DFT results

With r2SCAN meta-GGA, we obtain for NiGeS (space group Pca21) a mean electronic permittivity of 25.41.